Calculated properties

With Boltzmann transport with scattering in proportion to the density of states (r²SCAN's bands fitted to HSE06's, with spin-orbit coupling), we obtain for Cu4Ge3O8 (space group #166) (temperature: 600, bands: hse06, doping: 21) a p-type Seebeck coefficient S (p = 10²¹ cm⁻³, T = 600 K, τ⁻¹ ∝ DOS) of 185 uV/K.
Calculations on kesterite Cu2ZnSiS4 (space group I-4) (temperature: 600, bands: hse06, doping: 21) with Boltzmann transport with scattering in proportion to the density of states (r²SCAN's bands fitted to HSE06's, with spin-orbit coupling) yield a p-type Seebeck coefficient S (p = 10²¹ cm⁻³, T = 600 K, τ⁻¹ ∝ DOS) of 129 uV/K.